Calculated properties

Calculations on the reaction [C2H5O]* + HfCl4 → Cl* + [C2H5O]HfCl3 at a full inhibitor layer of ethanol (bound by EtOH + OH* → C2H5O* + H2O; 5.9 per nm²) on amorphous HfO2 with 6.7 OH per nm² (1.19 nm² cell, gas at 10 Pa) with transition-state theory on ωB97M-V//r2SCAN+rVV10 (remark: not checked against measurements; from a constrained structure, not a true saddle; one patch of a glass that a learned potential made; the top may be a constrained point on the way into the layer; with estimated vibrations) yield an activation energy for reaction out of the adsorbed state from the Arrhenius equation at 250 °C of 0.46 eV, a log10 of the forward rate constant from the adsorbed state (s⁻¹) at 250 °C of 7.6 and a log10 of the reactive uptake coefficient at 250 °C of -3.8. Calculations on the reaction O-H* + Ru(tmm)(CO)3 → O-Ru(CO)3(tmm·H)* (Ru(tmm)(CO)3 = tricarbonyl(trimethylenemethane)ruthenium) at a full inhibitor layer of 1,3-dimethylimidazol-2-ylidene (bound by IMe + H* → C5H9N2*; 0.7 per nm²) on methylated amorphous SiO2 with 2.8 × 10¹⁴ Si-CH3/cm² and 1.4 × 10¹⁴ OH/cm² (SiOCH model) (A = 1.45 nm², P = 10 Pa) with transition-state theory on optB88-vdW//r2SCAN+rVV10 (remark: not checked against measurements; from a constrained structure, not a true saddle; one patch of a glass that a learned potential made; the slab may have a lower form; the true top may be higher; with estimated vibrations) yield an activation energy for reaction out of the adsorbed state from the Arrhenius equation at 250 °C of 0.91 eV, a log10 of the forward rate constant from the adsorbed state (s⁻¹) at 250 °C of 4.4, a common logarithm of the rate coefficient for the reverse process (per second) at 250 °C of 5.1 and a log₁₀ of the forward reaction rate per surface site (s⁻¹) at 250 °C, back reaction ignored of -3.5. With transition-state theory on rev-vdW-DF2//r2SCAN+rVV10, we obtain for the reaction [C2H3O2]* + Mo(C6H6)2 → [C2H3O2]Mo(C6H6)* + C6H6 at a full inhibitor layer of acetic acid (bound by AcOH + NH2* → C2H3O2* + NH3; 4.3 per nm²), less one molecule per cell, on amorphous Si3N4, surface groups: 4.3 NH2/nm² + 4.3 NH/nm² (A = 1.16 nm², P = 10 Pa) (remark: not checked against measurements; from a constrained structure, not a true saddle; its edge-sharing tetrahedra may be unusually reactive; one patch of a glass that a learned potential made; the slab has a lower form; the true top may be higher; with estimated vibrations) an activation energy for reaction out of the adsorbed state from the Arrhenius equation at 250 °C of 0.70 eV and a log10 of the forward rate constant from the adsorbed state (s⁻¹) at 250 °C of 5.5. With transition-state theory on r2SCAN+rVV10, we obtain for the reaction [C4H7O2]* + Mo(CO)6 → [C4H7O2]Mo(CO)5* + CO at a full inhibitor layer of butanoic acid (bound by nPrCOOH + OH* → C4H7O2* + H2O; 4.5 per nm²) on amorphous Al2O3 surface bearing 7.2 OH groups per nm² (A = 1.11 nm², P = 10 Pa) (remark: not checked against measurements; one patch of a glass that a learned potential made; the slab has a lower form; with estimated vibrations) an activation energy for reaction out of the adsorbed state from the Arrhenius equation at 250 °C of 1.63 eV, a log10 of the pre-exponential factor for the reaction from the adsorbed state in s⁻¹ at 250 °C of 12.3, a log10 of the forward rate constant from the adsorbed state (s⁻¹) at 250 °C of -3.4, a common logarithm of the rate coefficient for the reverse process (per second) at 250 °C of 9.9 and a log10 of the reactive uptake coefficient at 250 °C of -16.1.